Within HSE06-D3(BJ)//r2SCAN+rVV10, the reaction O-H* + O-Ta(NMe2)4* → (O)2Ta(NMe2)3* + HNMe2 (later ligand exchange; following O-H* + Ta(NMe2)5 → O-Ta(NMe2)4* + HNMe2; the grafted Ta is bonded to one O of the surface) on α-cristobalite SiO2(101) with a single-silanol density of 4.9 nm⁻² (periodic cell with a 1.63 nm² cross section) (remark: r2SCAN+rVV10 missed its lab check on barriers) is found to have a ΔE‡, largest minimum-to-saddle rise of 0.37 eV, a reverse energy barrier from the product state before desorption of 1.16 eV and an overall barrier for reaction and desorption, taken as the largest uphill energy difference from any earlier to any later state of 0.53 eV.
An ordered monolayer of the alkyne C8H6 (R-C≡CH → RCC* + ½ H2, R = phenyl) on bare Pt(111) surface was studied in r2SCAN+rVV10 on rev-vdW-DF2 geometries (remark: not checked against measurements; a small difference, which magnifies errors; at one density or more, includes a rearrangement of the surface), where its ΔE_rxn per additional molecule for a coverage change from 4.28 to 5.00 nm⁻² (exothermic if negative) equals -2.3 eV.